DFT results

PBE0-D3(BJ)/SMD//B3LYP-D4 with no outer waters and a literature proton hydration energy run on the aqueous equilibrium [Ce(NO3)(H2O)8]³⁺ ⇌ [Ce(NO3)(OH)(H2O)6]²⁺ + H2O + H⁺, ligand, in any protonation state: nitrate (remark: the same calculation in ωB97M-V/SMD missed its lab check; the method's mean absolute error on like measurements is 4.1 log units) finished: acid dissociation constant (pKa) at 25 °C = -11.5